## amorphous Sb₅₀S₅₀ (at.%)
r2SCAN with HSE06's shift results
remark: a learned potential made the glass; this method failed a lab check: Tauc gap, between like materials
calculated Tauc gap: 1.135 eV

## amorphous (Al₂O₃)₀.₃₃₁(Y₂O₃)₀.₁₇₃(HfO₂)₀.₂₈₆(TiO₂)₀.₂₁₁
r2SCAN with HSE06's shift results
remark: a learned potential made the glass
calculated Tauc gap: 4.317 eV
refractive index at 633 nm: 1.942